DFT results

According to PBEsol ΔSCF on r²SCAN+rVV10 geometries, a surface Co atom (bonded to H and 9 Co, and to S of the adsorbate; 0.1 Å above the adsorbate-free surface's top heavy atom) beside reacted PhSH (split into C6H5S (on Co) and H (on Co)) on pristine cobalt (0001) substrate (adsorption density 1.19 nm⁻²) (remark: its lab check passed, but had no case like this; its calibration, in a metal, may not carry over; other products may be lower; about the mean of a spin-split line) has a Co 2p3/2 core-level binding energy relative to E_F (calibrated against one experimental peak) of 778.23 eV. At the r²SCAN ΔSCF on r²SCAN+rVV10 geometries level, a surface Co atom (bonded to 7 Si, and to Si of the adsorbate; 0.4 Å below the adsorbate-free surface's top heavy atom) beside reacted SiHMe3 (split into C3H9Si (on Co) and H (on Co and Si)) on clean Si-Co-Si trilayer-terminated CoSi2(111) (adsorption density 0.91 nm⁻²) (remark: its lab check passed, but had no case like this; its calibration, in a metal, may not carry over; other products may be lower) shows a Co 2p3/2 core-level binding energy relative to E_F (calibrated against one experimental peak) of 778.51 eV.